Q: What does r2SCAN give for KMg3SbTe2 (P63mc)?
A: The volume is 33.1 Å³/atom.

Q: What does r2SCAN give for AsAuSr2 (I41/amd) (nonmagnetic calculation)?
A: The ΔEf is -1.06 eV per atom.

Q: What does r2SCAN+U give for Ca2Fe2O5 (Pnma)?
A: The ΔEf is -2.45 eV per atom.
Measurements on it find a formation enthalpy of -2133.8 kJ/mol, or -2.4573 eV/atom (298 K).

Q: What does r2SCAN give for O5SiW (Pna21)?
A: The ΔEf is -2.56 eV per atom.